- LaOSe [P2_1/c]: hybrid DFT (HSE06) calculated smallest direct band-gap energy Eg,dir 2.09 eV
- Zr3Cu5ZnIn [R3m]: DFT (r2SCAN) enthalpy of formation -0.21 eV per atom
- Cr2GaB [P6_3/mmc]: DFT (PBEsol) volumetric mass density 6.90 g/cm^3, decomposition energy ΔEd (compound minus competing phases) 241 meV per atom, density of states at the Fermi level 0.97 per eV per atom
- ErCuO2 [P6_3/mmc]: r2SCAN+U (remark: 4f levels left out) calculated energy gap 3.16 eV
- TlBiS2 [R-3m]: r2SCAN+rVV10 volumetric mass density 7.41 g/cm^3, decomposition energy ΔEd (compound minus competing phases) -21 meV per atom, atomization energy per atom 3.26 eV per atom
- IrTe3 [P21/c]: r2SCAN+rVV10 volumetric mass density 9.44 g/cm^3, decomposition energy ΔEd (compound minus competing phases) 17 meV per atom, atomization energy per atom 4.04 eV per atom, density of states at the Fermi level 0.06 per eV per atom; vs experiment: IrTe3 (phase not stated): density = 9.5 g/cm³ (298 K)
- InGa3Se4 [P6_3mc]: r2SCAN+rVV10 total magnetic moment per atom 0.00 μ_B/atom
- GaAlSb2 [P-4m2], carriers: electrons: full matrix elements in PBEsol, on HSE06's bands electron mobility μe (full matrix elements) 1300 cm²/Vs
- Fe4Sb2O9 [Pbam]: r2SCAN+U volumetric mass density 5.03 g/cm^3, decomposition energy ΔEd (compound minus competing phases) 12 meV per atom
- BaNd2MnSeS4 [I4/mcm]: DFT (r2SCAN) (remark: 4f moments left out) total magnetic moment per atom 0.00 μ_B/atom
- orthorhombic LiGaS2: hybrid DFT (HSE06) enthalpy of formation -1.16 eV per atom
- Sr4ThRh4Ge4H5F [I-4m2]: DFT (r2SCAN) calculated energy gap 0.00 eV